A mercury substitutional on zinc in ZnTi2N MAX phase (doped with 25% mercury) was studied in mBEEF, where its density of states within about 0.4 eV of the Fermi level equals 0.491 states/eV per atom.